When rutile PtO2 is calculated with r2SCAN, the bare conduction-electron plasma energy Ep is 1.86 eV, the lowest unscreened intraband plasma energy over electric-field directions is 1.81 eV, the energy of the lowest-lying plasmon is 9.73 eV, the αs (opaque sample) is 74 %, the daylight transmission at 10 nm thickness is 61 % and the width of the photon-energy range with hyperbolic dispersion is 0.00 eV.
When CuPt2Ni (R-3m, No. 166) is calculated with r2SCAN, the net magnetization is 0.33 μB per atom.
When Li3Ca2PaSe6 (C2/m) is calculated with r2SCAN, the volume is 23.7 Å3/atom.
We ran r2SCAN on RbK2CmV2O8 (P-3m1) and found that its per-atom curium 5f orbital population (occupied states) is 7.1, its occupied Cm 5f band center relative to the VBM is -0.65 eV, its 3d orbital population per V atom (occupied states) is 3.0, its occupied V 3d band centre relative to the VBM is -3.59 eV, its 2p orbital population per O atom (occupied states) is 4.9 and its occupied O 2p band centre relative to the VBM is -2.54 eV.
When Ta3BaSe6 (P6_3/mcm, No. 193) is calculated with r2SCAN+rVV10, the incompressibility is 59 GPa.
We ran r2SCAN on Y10FeAl3 (P63/mmc) and found that its enthalpy of formation is -0.18 eV atom⁻¹.
When Tl3Ac (Pm-3m, No. 221) is calculated with r2SCAN, the 6p orbital population per Tl atom (occupied states) is 1.7 and the occupied Tl 6p band center relative to the Fermi level is -2.33 eV.
When SrIr2Sn2 (P4/nmm) is calculated with r2SCAN, the elastic stiffness C11 is 154 GPa, the elastic stiffness C12 is 88.8 GPa, the elastic stiffness C13 is 98.5 GPa, the elastic stiffness C33 is 165 GPa, the elastic stiffness C44 is 36.2 GPa and the elastic stiffness C66 is 42.6 GPa.
When Ba4GeN4 (P-1, No. 2) is calculated with r2SCAN, the effective electron mass at 28° to the [1−11] direction is 0.86 m_0, the effective electron mass at 2° to the [11−1] direction is 1.0 m_0 and the effective electron mass at 19° to the [011] direction is 1.4 m_0.
When Mg2NiP (Amm2) is calculated with r2SCAN, the free-carrier plasma frequency is 4.82 eV, the Fermi velocity vF (rms) is 5.98 ×10⁵ m/s, the bulk resistivity × electron mean free path is 13.7 ×10⁻¹⁶ Ω m², the ωp,min is 3.32 eV, the ħω_p (max) is 6.29 eV and the resistivity × MFP along the best axis is 8.72 ×10⁻¹⁶ Ω m².
When Co16TiLa2 (R3m, No. 160) is calculated with r2SCAN, the maximum ρλ over the transport axes is 28.6 ×10⁻¹⁶ Ω m² and the spin polarisation of the current is 77 %.
When Zn4IrRh3 (P4/mmm, No. 123) is calculated with r2SCAN, the incompressibility is 204 GPa.
We ran r2SCAN on Zn2PtBa2 (C2/m, No. 12) and found that its bare conduction-electron plasma energy Ep is 2.79 eV, its lowest unscreened intraband plasma energy over electric-field directions is 2.48 eV, its energy of the lowest-lying plasmon is 8.64 eV, its −Re(ε)/Im(ε) at a wavelength of 633 nm is 0.57, its αs (opaque sample) is 42 % and its daylight transmission at 10 nm thickness is 42 %.
When CoCaOS (P6_3mc, No. 186) is calculated with r2SCAN, the linear pressure coefficient of Eg is -26.5 meV/GPa, the calculated ∂Eg/∂(ln V) is 2.04 eV, the calculated direct band gap deformation potential ∂Eg,dir/∂ln V is 1.84 eV, the logarithmic derivative of the magnetic moment with respect to volume is 0.24 and the B is 77.1 GPa.
When Al2ZnAu2Ca (P-3m1, No. 164) is calculated with r2SCAN, the distance between the nearest gold and aluminum atoms is 2.53 Å, the distance between the nearest zinc and aluminum atoms is 2.83 Å and the distance between the nearest calcium and gold atoms is 3.26 Å.
When K3CoH6 (Pnma) is calculated with r2SCAN, the 3p orbital population per K atom (occupied states) is 6.0, the occupied K 3p band centre relative to the VBM is -13.80 eV, the 3d orbital population per Co atom (occupied states) is 7.9, the occupied Co 3d band centre relative to the VBM is -0.57 eV, the 1s orbital population per H atom (occupied states) is 1.4 and the occupied H 1s band centre relative to the VBM is -2.42 eV.
We ran r2SCAN on Zn6RhBa2 (P-3m1, No. 164) and found that its L* value is 79, its CIELAB a* (+ red, − green) is 1, its b* (CIELAB color) is 1 and its CIELAB chroma is 1.
We ran r2SCAN on SnAuMg3 (Pmma, No. 51) and found that its interband ε2 at 0.5 eV is 73, its interband ε2 at 0.75 eV is 37, its interband ε2 at 1 eV is 27, its interband ε2 at 1.25 eV is 24, its interband ε2 at 1.5 eV is 19 and its interband ε2 at 2 eV is 29.
When Zn4IrHf5 (P4/mmm, No. 123) is calculated with r2SCAN, the density of electronic states at εF is 0.34 per eV per atom.
We ran r2SCAN on RbBaCO3F (P-6m2, No. 187) and found that its ΔE_hull is 22 meV atom⁻¹, its E_coh per atom is 5.39 eV atom⁻¹ and its density is 3.75 g/cm^3.
We ran r2SCAN+U on Cr2YSrO8 (F222, No. 22) and found that its calculated minimum direct band gap is 0.34 eV.
We ran r2SCAN on AgMg3Y2 (Pmm2, No. 25) and found that its enthalpy of formation is -0.11 eV atom⁻¹.
We ran r2SCAN+U on Mn3Al4Cr2O12 (C2/m) and found that its 3d orbital population per Mn atom (occupied states) is 5.2, its occupied Mn 3d band centre relative to the VBM is -1.98 eV, its 3p orbital population per Al atom (occupied states) is 0.7, its occupied Al 3p band centre relative to the VBM is -4.87 eV, its 3d orbital population per Cr atom (occupied states) is 4.1 and its occupied Cr 3d band centre relative to the VBM is -2.16 eV.
When ZnMg3CsAs3 (Pmm2, No. 25) is calculated with r2SCAN+rVV10, the 5p orbital population per Cs atom (occupied states) is 6.0, the occupied Cs 5p band centre relative to the VBM is -8.52 eV, the 3d orbital population per Zn atom (occupied states) is 10, the occupied Zn 3d band centre relative to the VBM is -6.88 eV, the 4s orbital population per As atom (occupied states) is 1.8 and the occupied As 4s band centre relative to the VBM is -10.08 eV.